| Formula | Case | Theory | Remark | Result |
|---|---|---|---|---|
| β-Si3N4(0001) with 6.0 NH2 and 6.0 NH per nm² | etch step (*N)2(*NH)GeF + HCl(g) → (*N)2GeClF···*NH2 (HCl adding across the Ge-N back bond (to *NH); Ge in place of the reacting Si atom), 1.50 nm² cell | transition-state theory on r²SCAN+rVV10 | this method missed its lab check on barriers; a higher saddle may lie on the way; a proton is already shared or passed in the adsorbed state | log₁₀ of the surface reaction rate constant k (s⁻¹) from the adsorbed state at 25 °C -5.6; log₁₀ of the surface reaction rate constant k (s⁻¹) from the adsorbed state at 250 °C 2.4; log₁₀ of the surface reaction rate constant k (s⁻¹) from the adsorbed state at 600 °C 6.8 |
| α-cristobalite SiO2(101) with 4.9 single silanols per nm² | reaction OH* + aniline → NHPh* + H2O (surface group's replacement), 1.63 nm² cell | transition-state theory on rev-vdW-DF2//r²SCAN+rVV10 | not checked against measurements | log10 k (s⁻¹) for barrier crossing from the adsorbed state, 300 °C -3.1; log10 k (s⁻¹) for barrier crossing from the adsorbed state, 400 °C -0.8 |
| otherwise H-covered Si(001)-2×1 | reaction SiHCl3(g) → SiHCl2* + Cl* (dissociative adsorption; SiHCl2 goes to the Si atom and Cl to the Ga atom) at the two atoms of one dimer (bare Si and bare Ga), 2.36 nm² cell | transition-state theory on HSE06-D3(BJ)//r²SCAN+rVV10 with a ωB97M-V cluster correction | r2SCAN+rVV10 missed its lab check on barriers | log10 k (s⁻¹) for barrier crossing from the adsorbed state, 800 °C 9.1; log10 k (s⁻¹) for barrier crossing from the adsorbed state, 1000 °C 9.6 |
| Si(001) 2×1 surface without co-adsorbates | reaction BH2* → BH* + H* (decomposition of an adsorbed fragment; the group's H moves to a surface Si atom that is three or more bonds from its site, and its B atom bonds to a surface Si atom that is two bonds from its site) at neighbouring atoms of two dimers in one row (Si-BH2 and Si-H), 2.36 nm² cell | transition-state theory on HSE06-D3(BJ)//r²SCAN+rVV10 | r2SCAN+rVV10 missed its lab check on barriers; a state with two lone dangling bonds may have a lower, spin-polarized form; the reference surface isn't in its lowest form; the surface rearranged as it relaxed | log10 of k in 1/s for the activated step at a temperature of 400 °C 2.8; log10 of k in 1/s for the activated step at a temperature of 600 °C 5.2; log10 of k in 1/s for the activated step at a temperature of 800 °C 6.7; log10 of k in 1/s for the activated step at a temperature of 1000 °C 7.7 |
| clean Si(001)-2×1 with −1.5% in-plane biaxial strain | reaction Al (second layer) + Si (top layer) → Al (top layer) + Si (second layer) (direct exchange between the top two layers; the two bonded atoms swap places directly, with no adatom or vacancy to help), 2.29 nm² cell | transition-state theory on r²SCAN+rVV10 | not checked against measurements; the reference surface relaxed to a lower form | log10 of k in 1/s for the activated step at a temperature of 400 °C 3.7; log10 of k in 1/s for the activated step at a temperature of 600 °C 6.0; log10 of k in 1/s for the activated step at a temperature of 800 °C 7.5; log10 of k in 1/s for the activated step at a temperature of 1000 °C 8.4 |
| otherwise H-covered Si(001)-2×1, with one Sb atom in the nearest like top site that isn't bonded to the site | reaction Cl* + H* → HCl(g) (recombinative desorption) at neighbouring atoms of two dimers in one row (Si-Cl and Si-H), no H on Sb, 2.36 nm² cell | transition-state theory on RPBE//r²SCAN+rVV10 | r2SCAN+rVV10 missed its lab check on barriers; the products lie above the transition state | log10 of k in 1/s for the activated step at a temperature of 400 °C -5.9; log10 of k in 1/s for the activated step at a temperature of 600 °C -1.3; log10 of k in 1/s for the activated step at a temperature of 800 °C 1.6; log10 of k in 1/s for the activated step at a temperature of 1000 °C 3.5 |
| Re(0001) + 1.0 Cl nm⁻² (terrace) | etch step *ReCl + *Cl → ReCl2(g) (the Re is an adatom, and takes Cl from the terrace), 1.05 nm² cell | transition-state theory on RPBE//r²SCAN+rVV10 | not checked against measurements; a higher saddle may lie on the way; the products lie above the transition state | log10 of the rate constant of the barrier-crossing step at 25 °C, with k in s⁻¹ -0.4; log10 of the rate constant of the barrier-crossing step at 250 °C, with k in s⁻¹ 5.4; log10 of the rate constant of the barrier-crossing step at 600 °C, with k in s⁻¹ 8.5 |
| InN(10-10) surface without adsorbates | reaction Be (adatom) + In (top layer) → Be (top layer) + In (adatom) (an adatom's exchange into the top layer), 1.61 nm² cell | transition-state theory on RPBE//r²SCAN+rVV10 | not checked against measurements; a carrier lies partly on the slab's underside | log10 of k in 1/s for the activated step at a temperature of 400 °C 7.0; log10 of k in 1/s for the activated step at a temperature of 550 °C 8.1; log10 of k in 1/s for the activated step at a temperature of 700 °C 8.9 |
| Si0.5Ge0.5(100)-(2×1), with one H on each dimer atom | etch step (*Ge)2GeF2 + HF(g) + H2O(g) → (*Ge)GeF3 + *GeH + H2O(g) (HF breaking the Ge-Ge back bond, with H2O as the proton's relay; once the site has reacted with 1 HF), 1.22 nm² cell | transition-state theory on rev-vdW-DF2//r²SCAN+rVV10 | r2SCAN+rVV10 missed its lab check on barriers; one random arrangement of the alloy | log10 k (k in s⁻¹) at 25 °C, starting from the adsorbed state -14.0; log10 k (k in s⁻¹) at 250 °C, starting from the adsorbed state -2.8; log10 k (k in s⁻¹) at 600 °C, starting from the adsorbed state 3.1 |
| otherwise clean Si0.75Ge0.25(001)-(2×1) coherently strained to Si (−1.0% strain) | reaction Cl* + H* → HCl(g) (recombinative desorption) at neighbouring atoms of two dimers in one row (Si-Cl and Si-H), 2.36 nm² cell | transition-state theory on r²SCAN+rVV10 | this method missed its lab check on barriers; one random arrangement of the alloy; the products lie above the transition state; the saddle may be that of another motion | log10 of k in 1/s for the activated step at a temperature of 400 °C -3.0; log10 of k in 1/s for the activated step at a temperature of 600 °C 1.0; log10 of k in 1/s for the activated step at a temperature of 800 °C 3.6; log10 of k in 1/s for the activated step at a temperature of 1000 °C 5.3 |
| α-phase Al2O3(0001) surface after hydroxylation, with an areal density of bridging OH of 15.3 nm⁻² | reaction O-H* + O-GaEt2* → (O)2GaEt* + C2H6 (later ligand exchange; following O-H* + GaEt3 → O-GaEt2* + C2H6; the grafted Ga is bonded to one O and one OH of the surface), 1.37 nm² cell | transition-state theory on HSE06-D3(BJ)//r²SCAN+rVV10 | r2SCAN+rVV10 missed its lab check on barriers | log10 of k in 1/s for the activated step at a temperature of 100 °C -0.7; log10 of k in 1/s for the activated step at a temperature of 200 °C 2.1; log10 of k in 1/s for the activated step at a temperature of 300 °C 4.0; log10 of k in 1/s for the activated step at a temperature of 400 °C 5.2 |
| Au(111) with 0.9 Cl per nm² on its terrace | etch step *AuCl + *Cl → AuCl2(g) (the Au is an adatom, and takes Cl from the terrace), 1.16 nm² cell | transition-state theory on r²SCAN+rVV10 | not checked against measurements; the products lie above the transition state; the saddle may be that of another motion | log10 of the rate constant of the barrier-crossing step at 25 °C, with k in s⁻¹ 9.7; log10 of the rate constant of the barrier-crossing step at 250 °C, with k in s⁻¹ 10.9; log10 of the rate constant of the barrier-crossing step at 600 °C, with k in s⁻¹ 11.5 |
| Ge(110) with H termination away from the reaction site | reaction BH3(g) → BH2* + H* (dissociative adsorption) at two bonded surface atoms (bare Ge and bare Ge), 1.36 nm² cell | transition-state theory on HSE06-D3(BJ)//r²SCAN+rVV10 with a CCSD(T) cluster correction | r2SCAN+rVV10 missed its lab check on barriers | log10(k/s⁻¹) from the start of the reaction path at 300 °C 10.4; log10(k/s⁻¹) from the start of the reaction path at 400 °C 10.7; log10(k/s⁻¹) from the start of the reaction path at 500 °C 10.8 |
| hydrogen-covered Si(001)-(2×1) surface, apart from the reaction site, with one arsenic atom directly underneath that site | reaction Cl* + H* → HCl(g) (recombinative desorption) at the two atoms of one dimer (Si-Cl and Si-H), 2.36 nm² cell | transition-state theory on r²SCAN+rVV10 | this method missed its lab check on barriers | log10 of k in 1/s for the activated step at a temperature of 400 °C -1.3; log10 of k in 1/s for the activated step at a temperature of 600 °C 2.2; log10 of k in 1/s for the activated step at a temperature of 800 °C 4.3; log10 of k in 1/s for the activated step at a temperature of 1000 °C 5.9 |
| Mo(110) + 3.6 Cl nm⁻² (terrace) | etch step *MoCl3 + *Cl → MoCl4(g) (the Mo is an adatom, and takes Cl from the terrace), 1.12 nm² cell | transition-state theory on rev-vdW-DF2//r²SCAN+rVV10 | not checked against measurements; the products lie above the transition state | log10 of the rate constant of the barrier-crossing step at 25 °C, with k in s⁻¹ 4.3; log10 of the rate constant of the barrier-crossing step at 250 °C, with k in s⁻¹ 8.2; log10 of the rate constant of the barrier-crossing step at 600 °C, with k in s⁻¹ 10.2 |
| GaF3(01-12) at its sixfold site | ligand transfer F* + AlCl(CH3)2 → Cl* + AlF(CH3)2, which hands Cl to a top Ga atom (originally bonded to 6 F), 2.01 nm² cell | transition-state theory on r²SCAN+rVV10 | this method missed its lab check on barriers; a higher saddle may lie on the way; a lower path may exist; the products lie above the transition state | log10 of the rate constant for crossing the barrier from the initial state, in s⁻¹, at 150 °C 0.7; log10 of the rate constant for crossing the barrier from the initial state, in s⁻¹, at 250 °C 2.9; log10 of the rate constant for crossing the barrier from the initial state, in s⁻¹, at 350 °C 4.4 |
| Pt(111) + 8.4 F nm⁻² (terrace) | etch step *PtF5 + *F → PtF6(g) (the Pt is an adatom, and takes F from the terrace), 1.07 nm² cell | transition-state theory on r²SCAN+rVV10 | not checked against measurements; its electronic state is in doubt; the products lie above the transition state | log10 of the rate constant for crossing the barrier from the initial state, in s⁻¹, at 25 °C -4.8; log10 of the rate constant for crossing the barrier from the initial state, in s⁻¹, at 250 °C 2.6; log10 of the rate constant for crossing the barrier from the initial state, in s⁻¹, at 600 °C 6.5 |
| 4H-SiC(000-1) with single-bilayer steps and hydrogen passivation everywhere but the reaction site | reaction SiH2Cl* + H* → SiH2* + HCl(g) (elimination from an adsorbed fragment; the group's Cl leaves with the other site's H, and its Si atom bonds to that site) at two neighbouring atoms of a step's edge (Si-SiH2Cl and Si-H), 2.62 nm² cell | transition-state theory on r²SCAN+rVV10 | not checked against measurements | log10 of k in 1/s for the activated step at a temperature of 1100 °C 4.3; log10 of k in 1/s for the activated step at a temperature of 1350 °C 5.7; log10 of k in 1/s for the activated step at a temperature of 1600 °C 6.8 |
| otherwise clean (2×4)-reconstructed (001) surface of InP with mixed dimers | reaction C2H5* → H* + C2H4(g) (β-hydride elimination; the group's β H atom goes to a surface P atom that is bonded to its site) at the two atoms of one dimer (In-C2H5 and bare P), 2.77 nm² cell | transition-state theory on rev-vdW-DF2//r²SCAN+rVV10 | not checked against measurements | log10 of k in 1/s for the activated step at a temperature of 400 °C 5.4; log10 of k in 1/s for the activated step at a temperature of 550 °C 6.6; log10 of k in 1/s for the activated step at a temperature of 700 °C 7.5 |
| otherwise bare β2(2×4)-reconstructed GaAs(001) surface | reaction Ga(CH3)2* → GaCH3* + CH3* (decomposition of an adsorbed fragment; the group's CH3 moves to a surface Ga atom that is two bonds from its site, and its Ga atom bonds to a surface As atom that is bonded to its site) at a threefold atom at the trench's edge and the dimer atom that it bears (Ga-CH3 and As-Ga(CH3)2), 2.55 nm² cell | transition-state theory on HSE06-D3(BJ)//r²SCAN+rVV10 | r2SCAN+rVV10 missed its lab check on barriers; the surface rearranged as it relaxed | log10 of k in 1/s for the activated step at a temperature of 400 °C 3.0; log10 of k in 1/s for the activated step at a temperature of 550 °C 4.7; log10 of k in 1/s for the activated step at a temperature of 700 °C 5.9 |
| Co(0001) + 4.8 F nm⁻² (terrace) | etch step *CoF + *F → CoF2(g) (the Co is an adatom, and takes F from the terrace), 0.84 nm² cell | transition-state theory on RPBE//r²SCAN+rVV10 | not checked against measurements; the products lie above the transition state | log10 of the rate constant for crossing the barrier from the initial state, in s⁻¹, at 25 °C 9.2; log10 of the rate constant for crossing the barrier from the initial state, in s⁻¹, at 250 °C 10.9; log10 of the rate constant for crossing the barrier from the initial state, in s⁻¹, at 600 °C 11.9 |
| Nb(110) + 3.3 F nm⁻² (terrace) | etch step *NbOF2 + *F → NbOF3(g) (the Nb is an adatom, and takes F from the terrace), 1.23 nm² cell | transition-state theory on RPBE//r²SCAN+rVV10 | not checked against measurements; its electronic state is in doubt; the products lie above the transition state | log10 of the rate constant of the barrier-crossing step at 25 °C, with k in s⁻¹ 4.1; log10 of the rate constant of the barrier-crossing step at 250 °C, with k in s⁻¹ 7.8; log10 of the rate constant of the barrier-crossing step at 600 °C, with k in s⁻¹ 9.7 |
| W(110) with 8.0 F per nm² on its terrace | etch step *WF3 + *F → WF4(g) (the W is an adatom, and takes F from the terrace), 1.13 nm² cell | transition-state theory on RPBE//r²SCAN+rVV10 | not checked against measurements; a higher saddle may lie on the way; the products lie above the transition state | log10 of the rate constant of the barrier-crossing step at 25 °C, with k in s⁻¹ -3.6; log10 of the rate constant of the barrier-crossing step at 250 °C, with k in s⁻¹ 3.5; log10 of the rate constant of the barrier-crossing step at 600 °C, with k in s⁻¹ 7.2 |
| m-HfO2(-111) surface with mixed hydroxylation, 2.3 bridging and 2.3 terminal OH per nm² | reaction O-H* + GaEt3 → O-GaEt2* + C2H6 (first ligand exchange), 1.31 nm² cell | transition-state theory on r²SCAN+rVV10 | this method missed its lab check on barriers; a higher saddle may lie on the way; other bonds change too | log10 k (s⁻¹) for barrier crossing from the adsorbed state, 100 °C 3.5; log10 k (s⁻¹) for barrier crossing from the adsorbed state, 200 °C 5.4; log10 k (s⁻¹) for barrier crossing from the adsorbed state, 300 °C 6.7; log10 k (s⁻¹) for barrier crossing from the adsorbed state, 400 °C 7.6 |
| bare Rh(111) | reaction OMe* + H* → MeOH (ligand's removal by adsorbed hydrogen; following MeOH → OMe* + H*), 0.99 nm² cell | transition-state theory on rev-vdW-DF2//r²SCAN+rVV10 | not checked against measurements; its electronic state is in doubt; r2SCAN+rVV10's magnetism here may be an artefact | log10 of k in 1/s for the activated step at a temperature of 100 °C 1.4; log10 of k in 1/s for the activated step at a temperature of 200 °C 3.9; log10 of k in 1/s for the activated step at a temperature of 300 °C 5.6; log10 of k in 1/s for the activated step at a temperature of 400 °C 6.8 |
| AlN(10-10) surface with every top-layer Al capped by one NH2 and every top-layer N capped by one H | reaction N-H* + AlCl3 → N-AlCl2* + HCl (first ligand exchange), 0.93 nm² cell | transition-state theory on rev-vdW-DF2//r²SCAN+rVV10 | r2SCAN+rVV10 missed its lab check on barriers; the products lie above the transition state | log10 k (s⁻¹) for barrier crossing from the adsorbed state, 100 °C 5.4; log10 k (s⁻¹) for barrier crossing from the adsorbed state, 200 °C 7.0; log10 k (s⁻¹) for barrier crossing from the adsorbed state, 300 °C 8.0; log10 k (s⁻¹) for barrier crossing from the adsorbed state, 400 °C 8.8 |
| clean GaN(10-10) | reaction Al(CH3)3(g) → Al(CH3)2* + CH3* (dissociative adsorption; Al(CH3)2 goes to the N atom and CH3 to the Ga atom) at two top atoms that surface each other across a trough (bare Ga and bare N), 1.32 nm² cell | transition-state theory on rev-vdW-DF2//r²SCAN+rVV10 | r2SCAN+rVV10 missed its lab check on barriers | log10 k (s⁻¹) for barrier crossing from the adsorbed state, 700 °C 11.6; log10 k (s⁻¹) for barrier crossing from the adsorbed state, 900 °C 11.7; log10 k (s⁻¹) for barrier crossing from the adsorbed state, 1100 °C 11.7 |